Calculations on Ti5NbCo4 (space group P4/mmm) with r2SCAN meta-GGA yield a n(Ti 3d) per atom summed over filled states of 2.9, a barycentre of the filled part of the Ti 3d band referenced to the Fermi energy of -2.18 eV, a n(Nb 4d) per atom summed over filled states of 4.5, a barycentre of the filled part of the Nb 4d band referenced to the Fermi energy of -1.86 eV, a n(Co 3d) per atom summed over filled states of 7.8 and a barycentre of the filled part of the Co 3d band referenced to the Fermi energy of -2.66 eV.

With r2SCAN meta-GGA, we obtain for ZnSnF6 (space group R-3) a n(Zn 3d) per atom summed over filled states of 10, an occupied Zn 3d band center relative to the valence band maximum of -2.20 eV, a n(Sn 5s) per atom summed over filled states of 0.5, an occupied Sn 5s band center relative to the valence band maximum of -6.22 eV, a n(Sn 5p) per atom summed over filled states of 0.6 and an occupied Sn 5p band center relative to the valence band maximum of -3.59 eV.

With r2SCAN meta-GGA, we obtain for V12ZnGe3 (space group Pmmm) a n(Ge 4p) per atom summed over filled states of 3.3 and a barycentre of the filled part of the Ge 4p band referenced to the Fermi energy of -3.68 eV.

Calculations on CuCdCl4·4H2O (space group P-1) with r²SCAN+U+rVV10 yield a n(H 1s) per atom summed over filled states of 0.4, an occupied H 1s band center relative to the valence band maximum of -7.18 eV, a n(Cl 3p) per atom summed over filled states of 5.6 and an occupied Cl 3p band center relative to the valence band maximum of -1.44 eV.

Calculations on SrPbMn2Cl8 (space group I-4m2) with r²SCAN+U+rVV10 yield a n(Pb 6s) per atom summed over filled states of 2.0, an occupied Pb 6s band center relative to the valence band maximum of -6.25 eV, a n(Pb 6p) per atom summed over filled states of 1.2, a n(Mn 3d) per atom summed over filled states of 5.2, an occupied Mn 3d band center relative to the valence band maximum of -2.61 eV and a n(Cl 3p) per atom summed over filled states of 5.7.

With r2SCAN meta-GGA, we obtain for MoNi14Cu (space group P4/mmm) a n(Mo 4d) per atom summed over filled states of 5.4, a barycentre of the filled part of the Mo 4d band referenced to the Fermi energy of -3.54 eV, a n(Ni 3d) per atom summed over filled states of 8.8, a barycentre of the filled part of the Ni 3d band referenced to the Fermi energy of -2.22 eV, a n(Cu 3d) per atom summed over filled states of 9.8 and a barycentre of the filled part of the Cu 3d band referenced to the Fermi energy of -2.79 eV.

Calculations on Cs2B12Br12 (space group R-3) with r²SCAN+rVV10 yield a n(Cs 5p) per atom summed over filled states of 6.0, an occupied Cs 5p band center relative to the valence band maximum of -7.11 eV, a n(B 2p) per atom summed over filled states of 2.3, a n(Br 4p) per atom summed over filled states of 5.2 and an occupied Br 4p band center relative to the valence band maximum of -1.76 eV.

Calculations on FeRhPtCu (space group F-43m) with r2SCAN meta-GGA yield a n(Cu 3d) per atom summed over filled states of 9.7 and a barycentre of the filled part of the Cu 3d band referenced to the Fermi energy of -2.27 eV.

Calculations on ScCoIr (space group Imma) with r2SCAN meta-GGA yield a n(Sc 3d) per atom summed over filled states of 1.9, a barycentre of the filled part of the Sc 3d band referenced to the Fermi energy of -2.53 eV, a n(Co 3d) per atom summed over filled states of 7.7, a barycentre of the filled part of the Co 3d band referenced to the Fermi energy of -2.79 eV, a n(Ir 5d) per atom summed over filled states of 8.1 and a barycentre of the filled part of the Ir 5d band referenced to the Fermi energy of -3.27 eV.

With r2SCAN meta-GGA, we obtain for TbNiSi2 (space group Cmcm) a n(Tb 5d) per atom summed over filled states of 2.4, a barycentre of the filled part of the Tb 5d band referenced to the Fermi energy of -2.96 eV, a n(Ni 3d) per atom summed over filled states of 8.9, a barycentre of the filled part of the Ni 3d band referenced to the Fermi energy of -2.68 eV, a n(Si 3p) per atom summed over filled states of 2.9 and a barycentre of the filled part of the Si 3p band referenced to the Fermi energy of -3.78 eV.

Calculations on Ba5Pt2O9(O2) (space group C2/c) with r2SCAN meta-GGA yield a n(Ba 5p) per atom summed over filled states of 5.9, an occupied Ba 5p band center relative to the valence band maximum of -11.42 eV, a n(Pt 5d) per atom summed over filled states of 7.4, an occupied Pt 5d band center relative to the valence band maximum of -4.50 eV, a n(O 2p) per atom summed over filled states of 5.0 and an occupied O 2p band center relative to the valence band maximum of -2.78 eV.

With r²SCAN+U, we obtain for AgCoInF6 (space group P-31c) a n(Ag 4d) per atom summed over filled states of 10, an occupied Ag 4d band center relative to the valence band maximum of -0.64 eV, a n(Co 3d) per atom summed over filled states of 7.1, an occupied Co 3d band center relative to the valence band maximum of -2.66 eV, a n(In 5s) per atom summed over filled states of 0.4 and an occupied In 5s band center relative to the valence band maximum of -6.78 eV.

With r2SCAN meta-GGA, we obtain for SrAg6P2 (space group P4/mmm) a n(Ag 4d) per atom summed over filled states of 9.9, a barycentre of the filled part of the Ag 4d band referenced to the Fermi energy of -4.75 eV, a n(P 3p) per atom summed over filled states of 4.1 and a barycentre of the filled part of the P 3p band referenced to the Fermi energy of -3.61 eV.

Calculations on Ba2PtAuN (space group P4/mmm) with r²SCAN+rVV10 yield a n(N 2p) per atom summed over filled states of 4.3 and a barycentre of the filled part of the N 2p band referenced to the Fermi energy of -4.57 eV.

Calculations on L10 AgAu (space group P4/mmm) with r2SCAN meta-GGA yield a n(Ag 4d) per atom summed over filled states of 9.9, a barycentre of the filled part of the Ag 4d band referenced to the Fermi energy of -4.66 eV, a n(Au 5d) per atom summed over filled states of 9.8 and a barycentre of the filled part of the Au 5d band referenced to the Fermi energy of -4.37 eV.

Calculations on TlHgSbTe3 (space group Cmc21) with r²SCAN+rVV10 yield a n(Tl 6s) per atom summed over filled states of 1.9, an occupied Tl 6s band center relative to the valence band maximum of -5.16 eV, a n(Tl 6p) per atom summed over filled states of 1.2, a n(Hg 5d) per atom summed over filled states of 9.9, an occupied Hg 5d band center relative to the valence band maximum of -7.22 eV and a n(Sb 5s) per atom summed over filled states of 1.9.

Calculations on ScZr3Al2 (space group Pnma) with r2SCAN meta-GGA yield a n(Sc 3d) per atom summed over filled states of 1.8, a barycentre of the filled part of the Sc 3d band referenced to the Fermi energy of -1.21 eV, a n(Zr 4d) per atom summed over filled states of 3.1, a barycentre of the filled part of the Zr 4d band referenced to the Fermi energy of -1.41 eV, a n(Al 3p) per atom summed over filled states of 2.3 and a barycentre of the filled part of the Al 3p band referenced to the Fermi energy of -2.29 eV.

With r2SCAN meta-GGA, we obtain for La6Zn3Al (space group P21/m) a n(La 5d) per atom summed over filled states of 2.5, a barycentre of the filled part of the La 5d band referenced to the Fermi energy of -1.34 eV, a n(La 4f) per atom summed over filled states of 0.1, a barycentre of the filled part of the La 4f band referenced to the Fermi energy of -0.79 eV, a n(Zn 3d) per atom summed over filled states of 9.9 and a barycentre of the filled part of the Zn 3d band referenced to the Fermi energy of -7.06 eV.

With r²SCAN+rVV10, we obtain for TaHTeSe (space group R3m) a n(Ta 5d) per atom summed over filled states of 4.0, a n(H 1s) per atom summed over filled states of 1.1, an occupied H 1s band center relative to the valence band maximum of -6.01 eV, a n(Te 5s) per atom summed over filled states of 1.8, an occupied Te 5s band center relative to the valence band maximum of -10.81 eV and a n(Te 5p) per atom summed over filled states of 4.1.

Calculations on La2CuGe3 (space group P-6m2) with r2SCAN meta-GGA yield a n(Ge 4s) per atom summed over filled states of 1.3, a barycentre of the filled part of the Ge 4s band referenced to the Fermi energy of -8.48 eV, a n(Ge 4p) per atom summed over filled states of 2.9 and a barycentre of the filled part of the Ge 4p band referenced to the Fermi energy of -2.69 eV.

With r2SCAN meta-GGA, we obtain for Ba2Pt4AuAs3 (space group P-4m2) a n(Ba 5p) per atom summed over filled states of 6.0, a barycentre of the filled part of the Ba 5p band referenced to the Fermi energy of -13.17 eV, a n(Pt 5d) per atom summed over filled states of 9.1, a barycentre of the filled part of the Pt 5d band referenced to the Fermi energy of -3.22 eV, a n(Au 5d) per atom summed over filled states of 9.7 and a barycentre of the filled part of the Au 5d band referenced to the Fermi energy of -4.33 eV.

With r²SCAN+rVV10, we obtain for C9H15GdO12 (space group Cc) a n(C 2p) per atom summed over filled states of 2.5, an occupied C 2p band center relative to the valence band maximum of -4.71 eV, a n(O 2p) per atom summed over filled states of 4.9 and an occupied O 2p band center relative to the valence band maximum of -3.48 eV.

Calculations on La2Pd6Sn (space group P-3m1) with r2SCAN meta-GGA yield a n(La 5d) per atom summed over filled states of 2.0, a barycentre of the filled part of the La 5d band referenced to the Fermi energy of -2.83 eV, a n(La 4f) per atom summed over filled states of 0.2, a barycentre of the filled part of the La 4f band referenced to the Fermi energy of -2.36 eV, a n(Pd 4d) per atom summed over filled states of 9.3 and a barycentre of the filled part of the Pd 4d band referenced to the Fermi energy of -3.03 eV.

Calculations on HfNbGe (space group Pnma) with r2SCAN meta-GGA yield a n(Hf 5d) per atom summed over filled states of 3.0, a barycentre of the filled part of the Hf 5d band referenced to the Fermi energy of -1.92 eV, a n(Nb 4d) per atom summed over filled states of 4.3, a barycentre of the filled part of the Nb 4d band referenced to the Fermi energy of -1.81 eV, a n(Ge 4s) per atom summed over filled states of 1.2 and a barycentre of the filled part of the Ge 4s band referenced to the Fermi energy of -9.16 eV.